Simulation summary

crystal	system	theory	remark	result
gaseous MoCp(CO)2	name: dicarbonyl(cyclopentadienyl)molybdenum	PBE0-D3(BJ)//ωB97X-D3(BJ)	-	E$_{el}$(quartet) − E$_{el}$(doublet) 0.16 eV
amorphous InGaZnO4 of low density (5.24 g/cm³)	In atom (bonded to 5 O at 2.07 to 2.24 Å), defect-free, quenched sample 7	HSE06 on r2SCAN geometries	such values missed their lab check, which had only other elements; a learned potential made the glass	¹¹⁵In quadrupolar coupling constant C_Q 214 MHz